r2SCAN, of the electrons alone, at long wavelengths run on rhombohedral SrSb2S4 in R-3m finished: birefringence Δn = 0.738, index of refraction = 3.115